Calculated properties

We ran r2SCAN on TaVSn [Cmcm] and found that its 5d-projected local density of states at the Fermi level per eV per tantalum atom is 0.55, its 3d-projected local density of states at the Fermi level per eV per vanadium atom is 0.92, its 5s-projected local density of states at the Fermi level per eV per tin atom is 0.029 and its 5p-projected local density of states at the Fermi level per eV per tin atom is 0.12.
When Ba4MnPu3O12 [Fmm2] is calculated with r2SCAN, the density is 7.99 g cm⁻³.
When Rb2CeNb2O7 [Cmcm] is calculated with r²SCAN+U, the average Rb Bader charge is 0.85 e, the average Ce Bader charge is 2.14 e, the average Nb Bader charge is 2.66 e and the average O Bader charge is -1.31 e.
We ran r²SCAN+U on Mn2P5O15 [P2/c] and found that its 3d-projected local density of states at the Fermi level per eV per manganese atom is 0.88, its 3p-projected local density of states at the Fermi level per eV per phosphorus atom is 0.006 and its 2p-projected local density of states at the Fermi level per eV per oxygen atom is 0.058.
When BaRhZnIn2 [P4/mmm] is calculated with r2SCAN, the shortest Rh–Zn distance is 2.49 angstrom, the shortest Rh–In distance is 2.57 angstrom and the shortest Ba–In distance is 3.57 angstrom.
We ran r2SCAN on SrNi6In6 [Immm] and found that its imaginary part of the interband dielectric function at 0.5 eV is 77, its imaginary part of the interband dielectric function at 0.75 eV is 50, its imaginary part of the interband dielectric function at 1 eV is 39, its imaginary part of the interband dielectric function at 1.25 eV is 32, its imaginary part of the interband dielectric function at 1.5 eV is 22 and its imaginary part of the interband dielectric function at 2 eV is 14.
We ran r2SCAN on SrNi5Zn7 [Imm2] and found that its average Sr Bader charge is 1.30 e, its average Ni Bader charge is -0.36 e and its average Zn Bader charge is 0.07 e.
We ran r2SCAN on Sc2MgInC [P4/mmm] and found that its imaginary part of the interband dielectric function at 3 eV is 15 and its imaginary part of the interband dielectric function at 5 eV is 7.0.
We ran r2SCAN on BaNiGa3 [I4mm] and found that its imaginary part of the interband dielectric function at 3 eV is 11 and its imaginary part of the interband dielectric function at 5 eV is 7.9.
We ran HSE06 on PaGeV2O8 [Cmm2] and found that its largest magnitude of the magnetisation integrated over one V-centred atomic sphere is 1.48 μ_B.
We ran r2SCAN on Ca2AuZn2P3 [P63/mmc] and found that its absorption cross section per particle volume (C_abs/V) for a small sphere immersed in water, 400 to 700 nm is 5.1 μm²/μm³ and its absorption cross section per particle volume (C_abs/V) for a small sphere immersed in water, 700 to 1350 nm is 1.3 μm²/μm³.
We ran r²SCAN+rVV10 on CaInNpCl6 [P-31c] and found that its unsigned on-site spin magnetic moment (Np, w/ SOC) is 3.55 μ_B and its net spin moment μS from a spin-orbit calculation is 3.87 μB per formula unit.
We ran r2SCAN on La3Pt8Sn [R3m] and found that its shortest Pt–Pt bond length is 2.72 angstrom, its shortest Pt–Sn distance is 2.81 angstrom and its shortest La–Pt distance is 3.05 angstrom.
We ran r²SCAN+rVV10 on K2MnHfSe4 [P2/m] and found that its energy offset ΔE to the next same-spin valence band is 0.37 eV.
When Hf6MnFe5 [Immm] is calculated with r2SCAN, the calculated band-gap energy is 0.0 eV.
When Pm2Br5 [P21/m] is calculated with r²SCAN+rVV10 (remark: 4f levels left out), the calculated band-gap energy is 0.6 eV.
When CaNi2Si3 [C2/m] is calculated with r2SCAN, the Ni 3d orbital occupancy per atom is 8.9, the EF-referenced center of mass of the occupied Ni 3d partial DOS is -2.68 eV, the Si 3p orbital occupancy per atom is 3.1 and the EF-referenced center of mass of the occupied Si 3p partial DOS is -4.24 eV.
When Pd7AgGa2 [I4/mmm] is calculated with r2SCAN, the Ga 4p orbital occupancy per atom is 2.0 and the EF-referenced center of mass of the occupied Ga 4p partial DOS is -3.48 eV.
We ran r2SCAN on Y3Cu2Ga3 [Cmcm] and found that its incompressibility is 83 GPa.
We ran r2SCAN on Ba2Sr6PdPt [Fm-3m] (remark: metallic, and in good metals electrons carry most of the heat) and found that its ratio of bulk to shear moduli (K/G) is 1.78, its longitudinal elastic wave velocity (vl) is 2.97 km/s, its transverse elastic wave velocity vt is 1.68 km/s, its average speed of sound is 1.87 km/s, its T_Debye is 155 K and its minimum lattice thermal conductivity is 0.27 W m⁻¹ K⁻¹.
When Ca2Ni2Ga [Immm] is calculated with r2SCAN, the zz component of the Ca electric-field-gradient tensor in its principal axis system is -2.41 ×10²¹ V/m², the (Vxx − Vyy)/Vzz at the Ca site is 0.57, the unsigned quadrupole coupling constant (QCC) of Ca is 2.38 MHz, the max. NQR freq. (Ca) is 0.493 MHz, the zz component of the Ni electric-field-gradient tensor in its principal axis system is -4.47 ×10²¹ V/m² and the (Vxx − Vyy)/Vzz at the Ni site is 0.20.
We ran r2SCAN on Sc2FeCu [Fm-3m] and found that its shortest Sc–Cu distance is 2.77 angstrom and its shortest Sc–Fe distance is 2.77 angstrom.
We ran r²SCAN+rVV10 on Cs3Tl2I2Br5 [I4/mmm] and found that its absorption cross section per particle volume (C_abs/V) for a small sphere immersed in water, 400 to 700 nm is 8.3 μm²/μm³ and its absorption cross section per particle volume (C_abs/V) for a small sphere immersed in water, 700 to 1350 nm is 6.4 μm²/μm³.
We ran r2SCAN on RhPd6Pt5 [Immm] and found that its average Rh Bader charge is 0.21 e, its average Pd Bader charge is 0.11 e and its average Pt Bader charge is -0.17 e.